Q: What does r2SCAN give for Ta2GeB3 (Cmcm)?
A: The magnetic moment per atom is 0.00 Bohr magnetons per atom.

Task: estimate the r2SCAN+rVV10 result for Hg<sub>4</sub>Rh (Im-3m).
Answer: magnetic moment per atom 0.00 Bohr magnetons per atom

Q: What does r2SCAN give for MoTi<sub>2</sub>Si<sub>2</sub> (P4/mbm)?
A: The magnetic moment per atom is 0.00 Bohr magnetons per atom.

Q: What does r2SCAN give for Au<sub>7</sub>CoAs<sub>16</sub> (P1)?
A: The magnetic moment per atom is 0.00 Bohr magnetons per atom.

Task: estimate the r2SCAN result for InIr<sub>3</sub>Ni<sub>2</sub>Ba<sub>4</sub> (P2/m).
Answer: magnetic moment per atom 0.00 Bohr magnetons per atom

Q: What does r2SCAN give for Mn5Fe2 (C2/m)?
A: The magnetic moment per atom is 0.00 Bohr magnetons per atom.

Task: estimate the r2SCAN+rVV10 result for Ni<sub>4</sub>Li<sub>2</sub>GeSi (Pmmn).
Answer: magnetic moment per atom 0.00 Bohr magnetons per atom

Task: estimate the r2SCAN+rVV10 result for Zr<sub>4</sub>CsN<sub>5</sub> (R3m).
Answer: magnetic moment per atom 0.00 Bohr magnetons per atom